Calculated properties

Sn<sub>4</sub>GeTe<sub>5</sub> (I4, #79), +3% biaxial strain in the (001) plane
functional: DFT-r2SCAN
lattice strain Δd/d<sub>0</sub> of the (001) planes: -0.044 %

D022 Pd<sub>3</sub>Nb, +1.2% biaxial strain in the (001) plane
functional: DFT-r2SCAN
lattice strain Δd/d<sub>0</sub> of the (001) planes: -1.305 %

Hf5RhRu4 (P4/mmm), +2% biaxial strain in the (001) plane
functional: DFT-r2SCAN
lattice strain Δd/d<sub>0</sub> of the (001) planes: -1.071 %

Ta4VMn5 (P4/mmm), +1% biaxial strain in the (001) plane
functional: DFT-r2SCAN
lattice strain Δd/d<sub>0</sub> of the (001) planes: -0.492 %